amorphous InGaZnO4, O atom (bonded to 1 In, 1 Ga and 1 Zn; 2.80 Å from the defect) at an O vacancy holding one H (charge -1; as H on metal; the missing O was bonded to 1 In, 1 Ga and 1 Zn; nearest metals In at 1.5 Å, Ga at 1.6 Å, Ga at 2.6 Å, Ga at 3.5 Å and Ga at 3.6 Å) by HSE06 on r2SCAN geometries (remark: such values missed their lab check; a learned potential made the glass; the structure isn't a minimum in HSE06; metals trap two of the electrons, and in HSE06 such forms are almost never as stable as charge +1; the sign means little, as η is near 1) -> ¹⁷O quadrupolar coupling constant C_Q -4.24 MHz